{"compound": "a free-standing (111) film of 3 cation layers cut from polar orthorhombic (Pca21) ZrO2", "system": "polar axis c, with 1 × (F⁻ added on the positive face and O replaced by F on the negative face) per 46 Å² cell", "method": "r2SCAN+rVV10", "remark": "not checked against measurements", "average M–F_2c bond length on the negative polar face [Å]": 2.19, "⟨q_Bader⟩ of F bound to 2 cations at the P− face [e]": -0.79, "average M–O_2c bond length on the negative polar face [Å]": 2.00, "⟨q_Bader⟩ of O bound to 2 cations at the P− face [e]": -1.27, "average M–O_3c bond length on the negative polar face [Å]": 2.16, "⟨q_Bader⟩ of O bound to 3 cations at the P− face [e]": -1.33}